Calculated properties

AgSeS2 in C2 was studied in DFT-PBE, where its net moment equals 0.00 μB/atom.

Within r2SCAN+rVV10, EuCl2 in No. 189 is found to have a net moment of 2.33 μB/atom.

Na2Sr2OTe2 in No. 139 was studied in r2SCAN+rVV10, where its net moment equals 0.00 μB/atom.

Within r2SCAN+U, NaMo2O2(PO4)(P2O7) in P-1 (remark: the magnetic order is undecided) is found to have a net moment of 0.00 μB/atom.

Within r2SCAN+rVV10, ordered Hg0.5Cd0.25Zn0.25Po in No. 121 is found to have a net moment of 0.00 μB/atom.

ZrZn2 in No. 191 was studied in DFT-PBE, where its net moment equals 0.00 μB/atom. In the lab, ZrZn2 (Fd-3m) shows a saturation moment per atom of 0.04 μB (0 K, sample A).

Within r2SCAN+rVV10, Na5Ag2Cl7 in No. 166 is found to have a net moment of 0.00 μB/atom.

Within DFT-r2SCAN, GdReB2 in Pnma is found to have a net moment of 1.75 μB/atom.

U2PtC2 in No. 139 was studied in DFT-r2SCAN, where its net moment equals 0.64 μB/atom.

GdBe2GeSi in No. 107 was studied in DFT-r2SCAN, where its net moment equals 0.00 μB/atom.

Within r2SCAN+rVV10, CsReCl5 in No. 123 is found to have a net moment of 0.00 μB/atom.

hexagonal Mg2Ni was studied in DFT-PBE, where its net moment equals 0.00 μB/atom.